Computed values

According to DFT-r2SCAN, an In atom (with a share of the trapped electrons; neighbours O at 2.14, 2.30 and 2.44 Å; nearest metal Zn at 3.24 Å; 3.88 Å from the defect) at interstitial H (charge -1; as a hydroxyl; nearest metals Ga at 2.3 Å, Zn at 2.5 Å, Ga at 2.7 Å, Ga at 2.8 Å and Zn at 3.0 Å) in InGaZnO4 in a low-density amorphous state at 4.75 g/cm³ (remark: such values missed their lab check, which had only other elements; a learned potential made the glass; it may ionize in a larger cell; metals trap two of the electrons, and in HSE06 such forms are almost never as stable as charge +1; includes a lasting rearrangement of the glass) has a ¹¹⁵In nuclear quadrupole coupling constant (C_Q) of -281 MHz and a quadrupole asymmetry parameter η of 0.74.